Relaxed structures from a DFT study of CH3CHNCH3 adsorbed on Al/Cu-terminated η2-CuAl(001) (axes b < c < a)

They can include metastable forms and reference structures, such as a clean host or a free molecule. Learned potentials proposed many of the starting structures, and made any amorphous part.

A slab (Al60C3Cu55H7N), relaxed in rev-vdW-DF2 with the first 80 atoms held:
126
Lattice="11.861 0 0 -5.7262 10.3872 0 0 0 30" pbc="T T F"
Al 3.222 1.439 6
Cu 5.719 1.651 6.026
Al -0.295 3.516 6
Cu 2.202 3.728 6.026
Al 8.048 5.594 6
Cu -1.315 5.806 6.026
Al 4.531 7.671 6
Cu 7.028 7.883 6.026
Al 1.013 9.749 6
Cu 3.511 9.961 6.026
Al 8.217 1.863 6.053
Al 4.699 3.94 6.053
Al 1.182 6.018 6.053
Al -2.335 8.095 6.053
Al 6.008 10.173 6.053
Cu 1.074 1.818 7.314
Cu 9.417 3.895 7.314
Cu 5.9 5.973 7.314
Cu 2.382 8.05 7.314
Cu -1.135 10.128 7.314
Cu 10.333 1.429 7.399
Cu 6.815 3.507 7.399
Cu 3.298 5.584 7.399
Cu -0.219 7.662 7.399
Cu -3.737 9.739 7.399
Al 5.745 1.694 8.638
Al 2.228 3.772 8.638
Al -1.29 5.849 8.638
Al 7.054 7.926 8.638
Al 3.536 10.004 8.638
Al 2.954 0.985 8.86
Al -0.563 3.063 8.86
Al 7.78 5.14 8.86
Al 4.263 7.217 8.86
Al 0.745 9.295 8.86
Al 0.163 0.276 9.083
Al 8.507 2.353 9.083
Al 4.989 4.431 9.083
Al 1.472 6.508 9.083
Al -2.046 8.586 9.083
Cu 7.436 0.541 10.321
Cu 3.919 2.618 10.321
Cu 0.401 4.696 10.321
Cu -3.116 6.773 10.321
Cu 5.227 8.851 10.321
Cu 4.834 0.152 10.406
Cu 1.317 2.229 10.406
Cu -2.201 4.307 10.406
Cu 6.143 6.384 10.406
Cu 2.625 8.462 10.406
Al 9.552 0.107 11.668
Cu 0.189 0.319 11.694
Al 2.686 0.531 11.72
Al 6.035 2.185 11.668
Cu 8.532 2.397 11.694
Al -0.832 2.608 11.72
Al 2.517 4.262 11.668
Cu 5.015 4.474 11.694
Al 7.512 4.686 11.72
Al -1 6.34 11.668
Cu 1.497 6.551 11.694
Al 3.995 6.763 11.72
Al -4.518 8.417 11.668
Cu -2.02 8.629 11.694
Al 0.477 8.841 11.72
Cu 7.404 0.486 12.982
Cu 3.886 2.564 12.982
Cu 0.369 4.641 12.982
Cu -3.148 6.718 12.982
Cu 5.195 8.796 12.982
Cu 4.802 0.097 13.067
Cu 1.284 2.175 13.067
Cu -2.233 4.252 13.067
Cu 6.111 6.33 13.067
Cu 2.593 8.407 13.067
Al 0.214 0.362 14.305
Al 8.557 2.44 14.305
Al 5.04 4.517 14.305
Al 1.523 6.595 14.305
Al -1.995 8.672 14.305
Al 5.801 1.764 14.539
Al 2.261 3.831 14.528
Al -1.254 5.936 14.535
Al 4.253 7.199 14.645
Al 7.118 7.902 14.594
Al 3.481 10.069 14.577
Al 2.99 1.046 14.727
Al -0.534 3.116 14.753
Al 7.849 5.188 14.797
Al 0.726 9.364 14.767
Cu 5.403 9.204 15.83
Cu 10.29 1.274 16.038
Cu -3.809 9.63 15.973
Cu 6.738 3.385 16.092
Cu 3.207 5.421 16.051
Cu -0.286 7.518 16.094
Cu 4.175 3.042 16.168
Cu 0.654 5.114 16.194
Cu 7.758 0.989 16.277
Cu -2.908 7.299 16.342
Al 8.934 3.086 17.124
Al 5.415 5.176 17.124
Al 1.965 7.267 17.103
Cu 4.396 7.342 17.089
Al -1.591 9.318 17.104
Cu 3.028 1.11 17.225
Al 5.53 1.3 17.308
Cu -0.477 3.147 17.274
Al 1.95 3.282 17.262
Cu 7.826 5.399 17.314
Al -1.532 5.459 17.298
Cu 0.937 9.457 17.276
Al 0.476 0.701 17.402
Al 6.71 8.079 17.619
Al 3.568 9.699 17.571
N 6.26 9.733 18.837
C 4.803 9.857 19.236
H 10.4 0.504 19.622
H -3.651 9.941 19.647
H 4.548 7.826 19.994
C -4.693 9.887 20.001
C 4.394 8.868 20.327
H 0.809 0.429 20.555
H 3.322 8.979 20.554
H -4.777 9.04 20.7
H 4.943 9.005 21.274

A slab (Al60C3Cu55H7N), relaxed in rev-vdW-DF2 with the first 80 atoms held:
126
Lattice="11.861 0 0 -5.7262 10.3872 0 0 0 30" pbc="T T F"
Al 3.222 1.439 6
Cu 5.719 1.651 6.026
Al -0.295 3.516 6
Cu 2.202 3.728 6.026
Al 8.048 5.594 6
Cu -1.315 5.806 6.026
Al 4.531 7.671 6
Cu 7.028 7.883 6.026
Al 1.013 9.749 6
Cu 3.511 9.961 6.026
Al 8.217 1.863 6.053
Al 4.699 3.94 6.053
Al 1.182 6.018 6.053
Al -2.335 8.095 6.053
Al 6.008 10.173 6.053
Cu 1.074 1.818 7.314
Cu 9.417 3.895 7.314
Cu 5.9 5.973 7.314
Cu 2.382 8.05 7.314
Cu -1.135 10.128 7.314
Cu 10.333 1.429 7.399
Cu 6.815 3.507 7.399
Cu 3.298 5.584 7.399
Cu -0.219 7.662 7.399
Cu -3.737 9.739 7.399
Al 5.745 1.694 8.638
Al 2.228 3.772 8.638
Al -1.29 5.849 8.638
Al 7.054 7.926 8.638
Al 3.536 10.004 8.638
Al 2.954 0.985 8.86
Al -0.563 3.063 8.86
Al 7.78 5.14 8.86
Al 4.263 7.217 8.86
Al 0.745 9.295 8.86
Al 0.163 0.276 9.083
Al 8.507 2.353 9.083
Al 4.989 4.431 9.083
Al 1.472 6.508 9.083
Al -2.046 8.586 9.083
Cu 7.436 0.541 10.321
Cu 3.919 2.618 10.321
Cu 0.401 4.696 10.321
Cu -3.116 6.773 10.321
Cu 5.227 8.851 10.321
Cu 4.834 0.152 10.406
Cu 1.317 2.229 10.406
Cu -2.201 4.307 10.406
Cu 6.143 6.384 10.406
Cu 2.625 8.462 10.406
Al 9.552 0.107 11.668
Cu 0.189 0.319 11.694
Al 2.686 0.531 11.72
Al 6.035 2.185 11.668
Cu 8.532 2.397 11.694
Al -0.832 2.608 11.72
Al 2.517 4.262 11.668
Cu 5.015 4.474 11.694
Al 7.512 4.686 11.72
Al -1 6.34 11.668
Cu 1.497 6.551 11.694
Al 3.995 6.763 11.72
Al -4.518 8.417 11.668
Cu -2.02 8.629 11.694
Al 0.477 8.841 11.72
Cu 7.404 0.486 12.982
Cu 3.886 2.564 12.982
Cu 0.369 4.641 12.982
Cu -3.148 6.718 12.982
Cu 5.195 8.796 12.982
Cu 4.802 0.097 13.067
Cu 1.284 2.175 13.067
Cu -2.233 4.252 13.067
Cu 6.111 6.33 13.067
Cu 2.593 8.407 13.067
Al 0.214 0.362 14.305
Al 8.557 2.44 14.305
Al 5.04 4.517 14.305
Al 1.523 6.595 14.305
Al -1.995 8.672 14.305
Al 5.804 1.763 14.522
Al -1.246 5.915 14.529
Al 7.094 7.992 14.53
Al 3.582 10.07 14.536
Al 2.214 3.801 14.597
Al 2.993 0.994 14.717
Al 4.297 7.268 14.734
Al -0.573 3.126 14.751
Al 7.804 5.185 14.756
Al 0.776 9.344 14.755
Cu 4.141 3.015 16.026
Cu 3.253 5.446 16
Cu 10.262 1.294 16.081
Cu 6.693 3.394 16.084
Cu -0.308 7.526 16.065
Cu -3.829 9.597 16.07
Cu 7.691 0.986 16.178
Cu 0.685 5.127 16.192
Cu -2.875 7.194 16.174
Cu 5.496 9.294 16.194
Al 0.635 1.062 17.117
Al 8.923 3.071 17.109
Al 1.892 7.198 17.103
Al -1.632 9.304 17.112
Cu 3.057 1.146 17.199
Cu 4.335 7.351 17.221
Al 5.503 1.358 17.305
Cu -0.43 3.24 17.256
Cu 7.818 5.268 17.266
Al -1.521 5.46 17.302
Al 6.767 7.446 17.259
Cu 0.83 9.458 17.255
Al 3.305 9.61 17.298
Al 5.222 4.943 17.542
Al 2.172 3.543 17.609
N 4.523 4.395 19.15
C 3.105 4.104 19.349
H 2.351 6.148 19.515
H 3.023 3.168 19.95
H 6.408 4.375 20.096
C 2.364 5.21 20.105
C 5.355 4.13 20.313
H 1.321 4.925 20.315
H 5.31 3.061 20.61
H 2.849 5.456 21.066
H 5.049 4.726 21.194

A slab (Al60C3Cu55H7N), relaxed in rev-vdW-DF2 with the first 80 atoms held:
126
Lattice="11.861 0 0 -5.7262 10.3872 0 0 0 30" pbc="T T F"
Al 3.222 1.439 6
Cu 5.719 1.651 6.026
Al -0.295 3.516 6
Cu 2.202 3.728 6.026
Al 8.048 5.594 6
Cu -1.315 5.806 6.026
Al 4.531 7.671 6
Cu 7.028 7.883 6.026
Al 1.013 9.749 6
Cu 3.511 9.961 6.026
Al 8.217 1.863 6.053
Al 4.699 3.94 6.053
Al 1.182 6.018 6.053
Al -2.335 8.095 6.053
Al 6.008 10.173 6.053
Cu 1.074 1.818 7.314
Cu 9.417 3.895 7.314
Cu 5.9 5.973 7.314
Cu 2.382 8.05 7.314
Cu -1.135 10.128 7.314
Cu 10.333 1.429 7.399
Cu 6.815 3.507 7.399
Cu 3.298 5.584 7.399
Cu -0.219 7.662 7.399
Cu -3.737 9.739 7.399
Al 5.745 1.694 8.638
Al 2.228 3.772 8.638
Al -1.29 5.849 8.638
Al 7.054 7.926 8.638
Al 3.536 10.004 8.638
Al 2.954 0.985 8.86
Al -0.563 3.063 8.86
Al 7.78 5.14 8.86
Al 4.263 7.217 8.86
Al 0.745 9.295 8.86
Al 0.163 0.276 9.083
Al 8.507 2.353 9.083
Al 4.989 4.431 9.083
Al 1.472 6.508 9.083
Al -2.046 8.586 9.083
Cu 7.436 0.541 10.321
Cu 3.919 2.618 10.321
Cu 0.401 4.696 10.321
Cu -3.116 6.773 10.321
Cu 5.227 8.851 10.321
Cu 4.834 0.152 10.406
Cu 1.317 2.229 10.406
Cu -2.201 4.307 10.406
Cu 6.143 6.384 10.406
Cu 2.625 8.462 10.406
Al 9.552 0.107 11.668
Cu 0.189 0.319 11.694
Al 2.686 0.531 11.72
Al 6.035 2.185 11.668
Cu 8.532 2.397 11.694
Al -0.832 2.608 11.72
Al 2.517 4.262 11.668
Cu 5.015 4.474 11.694
Al 7.512 4.686 11.72
Al -1 6.34 11.668
Cu 1.497 6.551 11.694
Al 3.995 6.763 11.72
Al -4.518 8.417 11.668
Cu -2.02 8.629 11.694
Al 0.477 8.841 11.72
Cu 7.404 0.486 12.982
Cu 3.886 2.564 12.982
Cu 0.369 4.641 12.982
Cu -3.148 6.718 12.982
Cu 5.195 8.796 12.982
Cu 4.802 0.097 13.067
Cu 1.284 2.175 13.067
Cu -2.233 4.252 13.067
Cu 6.111 6.33 13.067
Cu 2.593 8.407 13.067
Al 0.214 0.362 14.305
Al 8.557 2.44 14.305
Al 5.04 4.517 14.305
Al 1.523 6.595 14.305
Al -1.995 8.672 14.305
Al 2.284 3.844 14.537
Al -1.254 5.906 14.528
Al 7.087 8.009 14.539
Al 5.696 1.741 14.59
Al 0.734 9.277 14.646
Al 3.624 9.988 14.576
Al 7.817 5.202 14.729
Al 2.965 1.067 14.796
Al -0.534 3.112 14.75
Al 4.333 7.235 14.768
Cu 7.661 0.862 15.826
Cu 10.211 1.319 16.046
Cu 6.757 3.391 15.973
Cu 3.205 5.456 16.093
Cu -0.32 7.502 16.05
Cu -3.804 9.611 16.092
Cu 0.646 5.122 16.194
Cu -2.871 7.201 16.166
Cu 4.278 3.055 16.336
Cu 5.464 9.352 16.283
Al 0.604 1.01 17.11
Al 5.411 5.182 17.103
Al 1.896 7.302 17.104
Al -1.601 9.312 17.129
Cu 0.785 9.468 17.09
Cu 7.852 5.265 17.23
Cu 3.162 1.15 17.312
Cu -0.529 3.182 17.266
Al 2.006 3.374 17.3
Al -1.587 5.369 17.261
Cu 4.31 7.464 17.276
Al 6.811 7.548 17.309
Al 8.723 2.839 17.418
Al 6.038 1.463 17.6
Al 3.244 9.88 17.569
N 7.702 1.868 18.836
C 8.471 0.624 19.24
H 10.374 1.628 19.643
H 6.668 3.522 19.669
H 2.044 10.36 19.803
C 7.288 2.677 20.009
C 9.669 0.935 20.137
H 10.223 0.006 20.351
H 8.148 3.095 20.555
H 6.696 2.064 20.711
H 9.389 1.378 21.107

A slab (Al60C3Cu55H7N), relaxed in rev-vdW-DF2 with the first 80 atoms held:
126
Lattice="11.861 0 0 -5.7262 10.3872 0 0 0 30" pbc="T T F"
Al 3.222 1.439 6
Cu 5.719 1.651 6.026
Al -0.295 3.516 6
Cu 2.202 3.728 6.026
Al 8.048 5.594 6
Cu -1.315 5.806 6.026
Al 4.531 7.671 6
Cu 7.028 7.883 6.026
Al 1.013 9.749 6
Cu 3.511 9.961 6.026
Al 8.217 1.863 6.053
Al 4.699 3.94 6.053
Al 1.182 6.018 6.053
Al -2.335 8.095 6.053
Al 6.008 10.173 6.053
Cu 1.074 1.818 7.314
Cu 9.417 3.895 7.314
Cu 5.9 5.973 7.314
Cu 2.382 8.05 7.314
Cu -1.135 10.128 7.314
Cu 10.333 1.429 7.399
Cu 6.815 3.507 7.399
Cu 3.298 5.584 7.399
Cu -0.219 7.662 7.399
Cu -3.737 9.739 7.399
Al 5.745 1.694 8.638
Al 2.228 3.772 8.638
Al -1.29 5.849 8.638
Al 7.054 7.926 8.638
Al 3.536 10.004 8.638
Al 2.954 0.985 8.86
Al -0.563 3.063 8.86
Al 7.78 5.14 8.86
Al 4.263 7.217 8.86
Al 0.745 9.295 8.86
Al 0.163 0.276 9.083
Al 8.507 2.353 9.083
Al 4.989 4.431 9.083
Al 1.472 6.508 9.083
Al -2.046 8.586 9.083
Cu 7.436 0.541 10.321
Cu 3.919 2.618 10.321
Cu 0.401 4.696 10.321
Cu -3.116 6.773 10.321
Cu 5.227 8.851 10.321
Cu 4.834 0.152 10.406
Cu 1.317 2.229 10.406
Cu -2.201 4.307 10.406
Cu 6.143 6.384 10.406
Cu 2.625 8.462 10.406
Al 9.552 0.107 11.668
Cu 0.189 0.319 11.694
Al 2.686 0.531 11.72
Al 6.035 2.185 11.668
Cu 8.532 2.397 11.694
Al -0.832 2.608 11.72
Al 2.517 4.262 11.668
Cu 5.015 4.474 11.694
Al 7.512 4.686 11.72
Al -1 6.34 11.668
Cu 1.497 6.551 11.694
Al 3.995 6.763 11.72
Al -4.518 8.417 11.668
Cu -2.02 8.629 11.694
Al 0.477 8.841 11.72
Cu 7.404 0.486 12.982
Cu 3.886 2.564 12.982
Cu 0.369 4.641 12.982
Cu -3.148 6.718 12.982
Cu 5.195 8.796 12.982
Cu 4.802 0.097 13.067
Cu 1.284 2.175 13.067
Cu -2.233 4.252 13.067
Cu 6.111 6.33 13.067
Cu 2.593 8.407 13.067
Al 0.214 0.362 14.305
Al 8.557 2.44 14.305
Al 5.04 4.517 14.305
Al 1.523 6.595 14.305
Al -1.995 8.672 14.305
Al 2.272 3.839 14.532
Al -1.25 5.917 14.539
Al 7.093 7.995 14.539
Al 3.571 10.078 14.531
Al 5.773 1.732 14.57
Al 2.956 1.042 14.741
Al 0.796 9.326 14.745
Al -0.535 3.117 14.757
Al 7.816 5.2 14.765
Al 4.297 7.27 14.763
Cu 6.739 3.379 16.044
Cu 10.254 1.295 16.07
Cu 3.221 5.449 16.075
Cu -0.303 7.535 16.075
Cu -3.807 9.605 16.076
Cu 7.677 1.006 16.201
Cu 4.201 3.043 16.17
Cu 0.666 5.142 16.18
Cu -2.848 7.229 16.198
Cu 5.489 9.297 16.181
Al 0.598 1.003 17.116
Al 8.942 3.101 17.082
Al 5.434 5.172 17.101
Al 1.898 7.24 17.115
Al -1.591 9.354 17.138
Cu 3.06 1.157 17.242
Cu 0.841 9.472 17.246
Cu -0.462 3.226 17.264
Al 2.013 3.388 17.298
Cu 7.881 5.311 17.283
Al -1.504 5.478 17.323
Cu 4.358 7.385 17.273
Al 6.835 7.563 17.328
Al 3.302 9.632 17.297
Al 5.56 1.384 17.529
H 4.412 3.46 19.197
N 5.939 2.129 19.348
H 7.398 0.67 19.71
C 5.294 3.168 19.783
H 7.949 2.347 19.975
C 7.099 1.652 20.1
C 5.632 3.943 21.008
H 6.692 4.244 21.009
H 5.009 4.842 21.077
H 6.871 1.57 21.173
H 5.47 3.336 21.917

A slab (Al60C3Cu55H7N), relaxed in rev-vdW-DF2 with the first 80 atoms held:
126
Lattice="11.861 0 0 -5.7262 10.3872 0 0 0 30" pbc="T T F"
Al 3.222 1.439 6
Cu 5.719 1.651 6.026
Al -0.295 3.516 6
Cu 2.202 3.728 6.026
Al 8.048 5.594 6
Cu -1.315 5.806 6.026
Al 4.531 7.671 6
Cu 7.028 7.883 6.026
Al 1.013 9.749 6
Cu 3.511 9.961 6.026
Al 8.217 1.863 6.053
Al 4.699 3.94 6.053
Al 1.182 6.018 6.053
Al -2.335 8.095 6.053
Al 6.008 10.173 6.053
Cu 1.074 1.818 7.314
Cu 9.417 3.895 7.314
Cu 5.9 5.973 7.314
Cu 2.382 8.05 7.314
Cu -1.135 10.128 7.314
Cu 10.333 1.429 7.399
Cu 6.815 3.507 7.399
Cu 3.298 5.584 7.399
Cu -0.219 7.662 7.399
Cu -3.737 9.739 7.399
Al 5.745 1.694 8.638
Al 2.228 3.772 8.638
Al -1.29 5.849 8.638
Al 7.054 7.926 8.638
Al 3.536 10.004 8.638
Al 2.954 0.985 8.86
Al -0.563 3.063 8.86
Al 7.78 5.14 8.86
Al 4.263 7.217 8.86
Al 0.745 9.295 8.86
Al 0.163 0.276 9.083
Al 8.507 2.353 9.083
Al 4.989 4.431 9.083
Al 1.472 6.508 9.083
Al -2.046 8.586 9.083
Cu 7.436 0.541 10.321
Cu 3.919 2.618 10.321
Cu 0.401 4.696 10.321
Cu -3.116 6.773 10.321
Cu 5.227 8.851 10.321
Cu 4.834 0.152 10.406
Cu 1.317 2.229 10.406
Cu -2.201 4.307 10.406
Cu 6.143 6.384 10.406
Cu 2.625 8.462 10.406
Al 9.552 0.107 11.668
Cu 0.189 0.319 11.694
Al 2.686 0.531 11.72
Al 6.035 2.185 11.668
Cu 8.532 2.397 11.694
Al -0.832 2.608 11.72
Al 2.517 4.262 11.668
Cu 5.015 4.474 11.694
Al 7.512 4.686 11.72
Al -1 6.34 11.668
Cu 1.497 6.551 11.694
Al 3.995 6.763 11.72
Al -4.518 8.417 11.668
Cu -2.02 8.629 11.694
Al 0.477 8.841 11.72
Cu 7.404 0.486 12.982
Cu 3.886 2.564 12.982
Cu 0.369 4.641 12.982
Cu -3.148 6.718 12.982
Cu 5.195 8.796 12.982
Cu 4.802 0.097 13.067
Cu 1.284 2.175 13.067
Cu -2.233 4.252 13.067
Cu 6.111 6.33 13.067
Cu 2.593 8.407 13.067
Al 0.214 0.362 14.305
Al 8.557 2.44 14.305
Al 5.04 4.517 14.305
Al 1.523 6.595 14.305
Al -1.995 8.672 14.305
Al 5.779 1.767 14.53
Al 2.262 3.841 14.528
Al -1.248 5.918 14.524
Al 3.573 10.096 14.508
Al 7.087 7.937 14.582
Al 2.98 1.042 14.727
Al 4.256 7.26 14.722
Al -0.536 3.1 14.761
Al 7.839 5.165 14.751
Al 0.771 9.342 14.753
Cu 5.474 9.236 16.049
Cu -3.833 9.633 15.982
Cu 10.288 1.258 16.101
Cu 6.726 3.379 16.073
Cu 3.211 5.438 16.072
Cu -0.308 7.519 16.069
Cu 7.685 0.977 16.164
Cu 4.169 3.068 16.186
Cu 0.649 5.108 16.183
Cu -2.885 7.221 16.178
Al 8.92 3.057 17.112
Al 5.436 5.208 17.116
Al 1.888 7.215 17.123
Al -1.669 9.28 17.125
Cu 3.036 1.113 17.206
Cu 4.35 7.386 17.207
Al 5.501 1.303 17.294
Cu -0.486 3.155 17.271
Al 1.93 3.265 17.253
Cu 7.855 5.342 17.255
Al -1.533 5.451 17.295
Cu 0.826 9.445 17.254
Al 3.327 9.624 17.262
Al 0.489 0.698 17.567
Al 6.874 7.745 17.596
N 7.023 8.657 19.179
C -5.228 10.059 19.343
H 4.484 9.805 19.652
H 1.326 0.194 19.88
H 7.951 7.031 20.151
C 5.36 10.234 20.176
C -4.17 8.086 20.337
H 10.878 0.913 20.366
H -3.23 8.629 20.572
H 7.06 8.12 21.245
H 5.423 9.722 21.152
